Simulation summary

Compound	Symmetry	Case	Functional	Remark	Principal ⁶⁹Ga hyperfine value (smallest in size) [MHz]	Principal ⁶⁹Ga hyperfine value (middle in size) [MHz]	Principal ⁶⁹Ga hyperfine value (largest in size) [MHz]
2H-AlN	-	substitutional gallium on the aluminum site complexed with substitutional lithium on the aluminum site, charge 0, spin 1, about Cs symmetry, nucleus: Ga with 4 N at 1.92 to 1.95 Å, part of the defect, 3.17 Å from the atom with the most spin	DFT-HSE06	the isotropic part lacks core polarization	-46.3	-47.5	-49.1
wurtzite GaN	No. 186	substitutional iron on the gallium site complexed with substitutional zinc on the gallium site, charge 0, spin 2, about C1 symmetry, nucleus: Ga with 4 N at 1.94 to 1.99 Å, 3.19 Å from the atom with the most spin	DFT-HSE06	the isotropic part lacks core polarization	12.5	12.9	14.0
beta-Ga₂O₃	-	substitutional beryllium on the gallium site complexed with substitutional lithium on the gallium site, charge 0, spin 1/2, on the Ga site with 4 O at a mean 1.84 Å and the Ga site with 4 O at a mean 1.84 Å, about C1 symmetry, nucleus: Ga with 6 O at 1.94 to 2.09 Å, 3.23 Å from the atom with the most spin	DFT-HSE06	the isotropic part lacks core polarization	-18.7	-19.5	-20.2
zincblende GaAs	-	substitutional tin on the gallium site complexed with the hydrogen interstitial, charge +1, spin 1/2, about C3v symmetry, nucleus: Ga with 4 As at 2.45 to 2.47 Å, 4.09 Å from the atom with the most spin, mean of 3 alike	DFT-HSE06	this charge is never the stable one; the isotropic part lacks core polarization	16.8	17.8	34.4
ordered Hf₀.₅Zr₀.₅O₂	No. 7	substitutional carbon on the oxygen site complexed with substitutional gallium on the hafnium site, polar orthorhombic phase, Hf and Zr in alternate (001) planes, charge 0, spin 1/2, on the O site with 2 Hf and 1 Zr at a mean 2.11 Å, about C1 symmetry, nucleus: Ga with 3 O at 1.83 to 1.97 Å and 1 C at 1.90 Å, part of the defect, 1.9 Å from the atom with the most spin	DFT-HSE06	this charge is never the stable one; the isotropic part lacks core polarization	-212	-233	-236
rutile SnO2	P42/mnm	Ga on Sn's site next to Zn on Sn's site, charge -2, spin 1/2, about Cs symmetry, nucleus: Ga with 6 O at 1.93 to 2.09 Å, part of the defect, 2.09 Å from the atom with the most spin	DFT-HSE06	the isotropic part lacks core polarization	-46.0	-46.2	-47.2